DFT-r2SCAN predicts that the (20$\bar{1}$) surface plane of Ca1 Co1 N2 Sr1 (space group C2/m) has a surface energy of 0.55 J/m².
DFT-r2SCAN gives the (210) surface plane of Hf1 O8 Sr6 (space group Fm$\bar{3}$m) a surface energy of 1.06 J/m².
r2SCAN+rVV10 gives the (001) surface plane of Pd1 Te5 (space group P2/m) a surface energy of 0.27 J/m².
DFT-r2SCAN predicts that the (021) surface plane of Hf1 N1 Ti3 (space group Pmn2$_{1}$) has a surface energy of 2.21 J/m².